{"formula": "tetragonal GaAl2Sb3", "sg": "I-4m2", "xc": "DFT-PBEsol", "cell length a [Å]": 4.355, "unit cell dimension c [Å]": 18.40, "crystal density [g cm⁻³]": 4.652, "average nearest-neighbour interatomic distance [Å]": 2.661, "shortest Al–neighbor distance in the first coordination shell [Å]": 2.667, "longest Al–neighbour distance in the first coordination sphere [Å]": 2.669}
{"formula": "CoAu2AgSn4", "sg": "P2/m", "case": "-0.5% uniaxial strain along [010]", "xc": "DFT-PBEsol", "cell length a [Å]": 5.416, "cell length b [Å]": 4.132, "unit cell dimension c [Å]": 7.370, "crystal density [g cm⁻³]": 10.43, "average nearest-neighbour interatomic distance [Å]": 2.652, "shortest Ag–neighbor distance in the first coordination shell [Å]": 2.708}